Computed values

Compound & System & Theory & Remark & Result \\
\hline
InSb (F-43m) with C on 6.25% of the Sb sites (9.0×10²⁰ cm⁻³) & periodic array of neutral dopants, at the undoped r2SCAN+rVV10 lattice, no spin-orbit coupling & TASK on r2SCAN geometries & not checked against measurements & dopant scattering potential for holes (rms matrix element times cell volume, between states 0.68 Å⁻¹ apart and 0.27 eV from the band edge) 88 eV Å³ \\
GaAlAs2 (P-4m2) with Cd on 6.25% of the Ga sites (6.8×10²⁰ cm⁻³) & ordered alloy, periodic array of neutral dopants, at the undoped r2SCAN lattice, no spin-orbit coupling & TASK on r2SCAN geometries & not checked against measurements & dopant scattering potential for holes (rms matrix element times cell volume, between states 0.55 Å⁻¹ apart and 0.21 eV from the band edge) 19 eV Å³ \\
InP (F-43m) with Hg on 3.12% of the In sites (6.1×10²⁰ cm⁻³) & periodic array of neutral dopants, at the undoped r2SCAN+rVV10 lattice, no spin-orbit coupling & TASK on r2SCAN geometries & not checked against measurements & dopant scattering potential for holes (rms matrix element times cell volume, between states 0.53 Å⁻¹ apart and 0.23 eV from the band edge) 88 eV Å³ \\
Mg-substituted InAlP₂ (P-4m2, 3.12% of In atoms replaced, dopant density 3.4×10²⁰ cm⁻³) & periodically doped ordered alloy, neutral impurities, r2SCAN cell parameters from before doping, excluding SOC & LAK on r2SCAN geometries & not checked against measurements & dopant scattering potential for holes (rms matrix element times cell volume, between states 0.48 Å⁻¹ apart and 0.17 eV from the band edge) 92 eV Å³ \\
InAlP2 (P-4m2) with C on 6.25% of the P sites (1.4×10²¹ cm⁻³) & ordered alloy, periodic array of neutral dopants, at the undoped r2SCAN lattice, no spin-orbit coupling & r2SCAN & not checked against measurements & dopant scattering potential for holes (rms matrix element times cell volume, between states 0.78 Å⁻¹ apart and 0.21 eV from the band edge) 6 eV Å³ \\
F-43m phase of BP with Be-for-B substitution at 3.12% of the B positions (doping level 1.3×10²¹ cm⁻³) & neutral dopants in a periodic supercell, undoped r2SCAN lattice parameters, without SOC & HSE06 on r2SCAN geometries & not checked against measurements & dopant scattering potential for holes (rms matrix element times cell volume, between states 0.69 Å⁻¹ apart and 0.43 eV from the band edge) 63 eV Å³ \\
F-43m phase of BAs with Be-for-B substitution at 3.12% of the B positions (doping level 1.1×10²¹ cm⁻³) & neutral dopants in a periodic supercell, undoped r2SCAN lattice parameters, without SOC & HSE06 on r2SCAN geometries & not checked against measurements & dopant scattering potential for holes (rms matrix element times cell volume, between states 0.66 Å⁻¹ apart and 0.48 eV from the band edge) 58 eV Å³ \\
Cd-doped GaP (F-43m, 7.7×10²⁰ cm⁻³, 3.12% of Ga sites substituted) & neutral dopants in a periodic supercell, undoped r2SCAN lattice parameters, without SOC & r2SCAN & not checked against measurements & dopant scattering potential for holes (rms matrix element times cell volume, between states 0.58 Å⁻¹ apart and 0.27 eV from the band edge) 81 eV Å³ \\
F-43m phase of AlAs with Zn-for-Al substitution at 6.25% of the Al positions (doping level 1.4×10²¹ cm⁻³) & neutral dopants in a periodic supercell, undoped r2SCAN lattice parameters, without SOC & TASK on r2SCAN geometries & not checked against measurements & dopant scattering potential for holes (rms matrix element times cell volume, between states 0.78 Å⁻¹ apart and 0.18 eV from the band edge) 89 eV Å³ \\
substitutional Si_(1−x)Be_x (Fd-3m, x = 3.12%, [Be] = 1.5×10²¹ cm⁻³) & neutral dopants in a periodic supercell, undoped r2SCAN lattice parameters, without SOC & LAK on r2SCAN geometries & not checked against measurements & dopant scattering potential for holes (rms matrix element times cell volume, between states 0.82 Å⁻¹ apart and 0.32 eV from the band edge) 130 eV Å³ \\
InSb (F-43m) with Ca on 3.12% of the In sites (4.5×10²⁰ cm⁻³) & periodic array of neutral dopants, at the undoped r2SCAN+rVV10 lattice, no spin-orbit coupling & HSE06 on r2SCAN geometries & not checked against measurements & dopant scattering potential for holes (rms matrix element times cell volume, between states 0.48 Å⁻¹ apart and 0.25 eV from the band edge) 50 eV Å³ \\